crystal & space group & functional & remark & electron chemical potential at 700 K measured from the top of the valence band [eV] \\
\hline
AgMg$_{2}$AlSe$_{4}$ & #121 & py-sc-fermi, on r2SCAN+rVV10's energies with HSE06's band edges & or more & 1.48 \\